{"formula": "AsPO4", "sg": "Cmcm", "xc": "QSGW", "calculated band gap [eV]": 7.09}
{"formula": "CsO4Br", "sg": "F-43m", "case": "lattice fixed to that of CsO4Cl", "xc": "PBEsol+D3(BJ)", "calculated smallest direct gap [eV]": 3.072}